Calculated properties

According to SevenNet-l3i5 (machine-learned potential), Nb2C in P-3m1 (remark: without LO-TO splitting) has a top zone-centre optical mode of 614 cm^-1. According to GGA-PBEsol, Ag2O3 in Fdd2 (-3% biaxial strain in the (100) plane, other dimensions held) (remark: without LO-TO splitting) has a top zone-centre optical mode of 614 cm^-1. At the GGA-PBEsol level, tetragonal InGa2AlSb4 in I-4, tetragonal (remark: without LO-TO splitting) shows a top zone-centre optical mode of 298 cm^-1. According to r²SCAN, tetragonal InGa2AsP2 in I-4m2, tetragonal (remark: without LO-TO splitting) has a top zone-centre optical mode of 356 cm^-1. According to HSE, NiAs-type titanium monosulphide (remark: without LO-TO splitting) has a top zone-centre optical mode of 355 cm^-1. At the GGA-PBEsol level, cubic Rh2ZnAl in Fm-3m, cubic (remark: without LO-TO splitting) shows a top zone-centre optical mode of 305 cm^-1. Experimentally, unstrained SnO2 (rutile, P42/mnm) has a highest zone-centre phonon of 776 cm⁻¹ (single crystal, B2g, Raman). According to PBEsol+D3(BJ)-ATM+SOC, rutile tin(IV) oxide (biaxially strained by +0.75% in the (100) plane) (remark: without LO-TO splitting) has a top zone-centre optical mode of 742 cm^-1. At the HSE level, tetragonal CaRhNiSn2 in I-4m2, tetragonal (remark: without LO-TO splitting) shows a top zone-centre optical mode of 236 cm^-1. According to PET-OMat-S (machine-learned potential), hexagonal NbNiCuAl in P6_3mc, hexagonal (remark: without LO-TO splitting) has a top zone-centre optical mode of 352 cm^-1. According to r²SCAN, rhombohedral InGa3Al4As8 in R3m, rhombohedral (in the unit cell of InGa3Al4P8) (remark: without LO-TO splitting) has a top zone-centre optical mode of 435 cm^-1. At the SevenNet-0 (machine-learned potential) level, tetragonal Zn3Sc2Os in P4/mmm, tetragonal (remark: without LO-TO splitting) shows a top zone-centre optical mode of 257 cm^-1. At the r²SCAN level, hexagonal magnesium boronitride (biaxially strained by -1.5% in the (0001) plane) (remark: without LO-TO splitting) shows a top zone-centre optical mode of 1862 cm^-1.